First-principles data

crystal, case, functional, remark, isotropic component of the aluminum-27 hyperfine interaction [MHz], axial hyperfine coupling constant b of ²⁷Al with A∥ = a + 2b [MHz]
aluminium nitride, "V_{N} center, charge 0, spin 1/2, about Cs symmetry, nucleus: Al with 3 N at 1.89 to 1.93 Å, 3.12 Å from the atom with the most spin, mean of 3 alike", PBEsol on HSE06 geometries, the isotropic part lacks core polarization, 158, 12.4